Simulation summary

Formula, Space group, measured, Method, Result
cubic gallium arsenide, -, electronic permittivity 10.92, r²SCAN, Raman shift of the strongest line 265 1/cm; percentage share of the strongest Raman line in the spectrum's area 100; absolute Raman scattering efficiency of the strongest line 5000 ×10⁻⁹ per cm per sr; Raman scattering efficiency dS/dΩ summed over all modes 5000 ×10⁻⁹ per cm per sr; isotropic average of the electronic dielectric tensor 11.63
Nb2 Se1, "C2/m, No. 12", -, r²SCAN, square root of the per-axis mean-square displacement (MSD) of Nb at 0 K 0.035 Å; square root of the per-axis mean-square displacement (MSD) of Se at 0 K 0.038 Å